Calculated properties

compound; symmetry; case; functional; net moment [μB/atom]
tetragonal FePdPtTa; I-4m2; under biaxial strain of +2% in the (001) plane; rVV10+SOC; 0.44